{"compound": "PbSr2O4", "space_group": "Pbam", "method": "DD-RSH-CAM with spin-orbit coupling", "calculated excess of the least direct gap over the band gap by DD-RSH-CAM [eV]": 0.26}
{"compound": "ZnNiGd(11-21) surface", "space_group": "P-62m", "method": "r2SCAN", "adsorption energy of OH by r2SCAN [eV]": -2.02, "adsorption energy of OOH by r2SCAN [eV]": 1.94, "adsorption energy of OH less that of OOH by r2SCAN [eV]": -3.952}
{"compound": "Ga3Rh2Li3", "space_group": "R3m", "method": "r2SCAN", "shear modulus [GPa]": 42, "Young's modulus [GPa]": 111}
{"compound": "Zr6N(21-31) surface", "space_group": "P-31m", "method": "r2SCAN", "work function [eV]": 3.55}
{"compound": "RuTh3I3", "space_group": "P2_1/m", "method": "r2SCAN+rVV10", "magnetic moment [μB/atom]": 0.00}
{"compound": "Ni4Nd3Si4", "space_group": "Immm", "method": "r2SCAN", "shear modulus [GPa]": 62, "Young's modulus [GPa]": 157}
{"compound": "MoCuO4-III", "space_group": "P-1", "method": "r2SCAN+U", "density [g/cm³]": 5.54, "energy above competing phases [meV/atom]": -12}
{"compound": "GaGe26Te27", "space_group": "Fm-3m", "method": "HSEsol", "magnetic moment [μB/atom]": 0.00}
{"compound": "La4Ni3Rh", "space_group": "Pmm2", "system": "interstitial O", "method": "r2SCAN", "binding energy of one added O atom [eV]": 4.66, "volume that one added O atom takes up [Å³]": 19.6, "change of the cell's net moment with one O atom added [μB]": 0.00}
{"compound": "ordered Mg0.25Hg0.25Cd0.5Te", "space_group": "I-42m", "method": "DD-r2SCANH with spin-orbit coupling", "excess of the least direct gap over the band gap by DD-r2SCANH [eV]": 0.00}
{"compound": "VRu16Ca7O48", "space_group": "P-31m", "method": "r2SCAN", "formation energy [eV/atom]": -1.62}
{"compound": "Cu3Rh2", "space_group": "R-3m", "method": "r2SCAN", "volume [Å³/atom]": 12.6}
{"compound": "RhAl8Ca3O16", "space_group": "Cm", "method": "r2SCAN", "density [g/cm³]": 4.03, "energy above competing phases [meV/atom]": 85, "cohesive energy [eV/atom]": 6.12}
{"compound": "Hf2GeSb3", "space_group": "P-4m2", "system": "ion: Hf, by: vacancy, directions: 1", "method": "a learned potential (on structures that it relaxed and DFT didn't)", "migration barrier for Hf by vacancies along the easiest path, by a learned potential [eV]": 3.40}
{"compound": "SnCdCu2Te2S2", "space_group": "Fmm2", "method": "r2SCAN", "formation energy [eV/atom]": -0.36}
{"compound": "β-V2N(10-10) surface", "space_group": "P-31m", "method": "r2SCAN", "surface energy [J/m2]": 3.02}
{"compound": "MoZrO4", "space_group": "I4_1/amd", "method": "r2SCAN+U", "largest atomic moment [μB]": 1.31, "magnetisation [T]": 0.37, "lead of parallel spins over the best other order [meV per magnetic atom]": 1}
{"compound": "SnBa2Te3", "space_group": "C2/c", "method": "r2SCAN+rVV10", "density [g/cm³]": 5.35, "energy above competing phases [meV/atom]": 51, "cohesive energy [eV/atom]": 4.02}
{"compound": "Cd3Pd(H2PO3)8·4H2O", "space_group": "P1", "method": "HSE06", "calculated band gap [eV]": 3.74}
{"compound": "Cu2HgGeTeSe3", "space_group": "Cm", "method": "r2SCAN+rVV10", "density [g/cm³]": 6.58, "energy above competing phases [meV/atom]": 25, "cohesive energy [eV/atom]": 3.20, "states at Fermi level [per eV per atom]": 0.01}
{"compound": "HoP5(100) surface", "space_group": "P2_1/m", "method": "r2SCAN", "remark": "4f levels left out", "semilocal electron affinity [eV]": 4.47, "semilocal ionisation energy [eV]": 4.78}
{"compound": "MoBa3N4(021) surface", "space_group": "Pbca", "method": "r2SCAN", "ionization potential [eV]": 2.59}
{"compound": "MoCrO4", "space_group": "Cmmm", "method": "r2SCAN", "largest atomic moment [μB]": 2.33, "magnetisation [T]": 0.00, "lead of parallel spins over the best other order [meV per magnetic atom]": -32}
{"compound": "NiLa2", "space_group": "C2/m", "method": "r2SCAN", "formation energy [eV/atom]": -0.19}
{"compound": "BeMg15Te8S8", "space_group": "C2", "method": "HSEsol", "magnetic moment [μB/atom]": 0.00}
{"compound": "MgZnTeSe", "space_group": "P3m1", "method": "the study of doping limits (r2SCAN+rVV10, against HSE06's band edges)", "p-type doping limit above the valence-band top [eV]": -0.42, "n-type doping limit below the conduction-band bottom [eV]": 0.34}
{"compound": "SnPb7Te8(100) surface", "space_group": "Fm-3m", "method": "the study of adsorption in HSE06+D4 (starting from r2SCAN+rVV10's structures)", "adsorption energy of O by HSE06+D4 [eV]": 2.08}
{"compound": "ordered Sr0.5Ca0.5Ga2O4", "space_group": "P2_1/c", "method": "HSE06", "calculated least direct gap [eV]": 4.88, "calculated band gap with spin-orbit coupling [eV]": 4.88, "density [g/cm³]": 4.56, "energy above competing phases [meV/atom]": 7}
{"compound": "Cu9Au2Ge", "space_group": "P4/mmm", "method": "r2SCAN", "volume [Å³/atom]": 12.8}
{"compound": "HgLuCsTe3", "space_group": "Cmcm", "method": "HSE06", "calculated least direct gap [eV]": 1.67}
{"compound": "Al24WTi7", "space_group": "P4/mmm", "method": "r2SCAN", "shear modulus [GPa]": 102, "Young's modulus [GPa]": 238}
{"compound": "WYO4(010) surface", "space_group": "Cmmm", "method": "r2SCAN+U", "adsorption energy of H2O on a metal or metalloid ion [eV]": -1.13, "adsorption energy of NH3 on a metal or metalloid ion [eV]": -1.10, "adsorption energy of H2O on a metal or metalloid ion less that of NH3 [eV]": -0.03}